{"formula": "Ba3SrMg2Si4O14", "sg": "Cm", "xc": "r2SCAN", "avg. Bader vol. (Ba) [Å^3]": 24.3, "avg. Bader vol. (Sr) [Å^3]": 17.3, "avg. Bader vol. (Mg) [Å^3]": 5.2, "avg. Bader vol. (Si) [Å^3]": 2.9, "avg. Bader vol. (O) [Å^3]": 17.4}